Computed values

According to HSE, ordered K0.5Na0.5BiTi2O6 [Amm2, #38] has a formation energy from the elements of -2.6 eV per atom.
According to GGA-PBEsol, Mg2C3 [Pnnm] (at 6 GPa) has a volume of 12 Å³/atom.